Simulation summary

When a silicon-on-sulfur substitution (Si_S) in Ge4SeS3 (space group P-1) (alloy with ordered site occupancy, 2i crystallographic site with 3 adjacent germanium atoms, 2.44 Å away on average) is calculated with r2SCAN+rVV10, the silicon Bader net charge at a total defect charge of +4 is 0.86 e, the silicon Bader net charge at a total defect charge of +2 is 0.81 e, the silicon Bader net charge at a total defect charge of 0 is 0.22 e, the silicon Bader net charge at a total defect charge of -1 is -0.04 e and the silicon Bader net charge at a total defect charge of -2 is -0.12 e.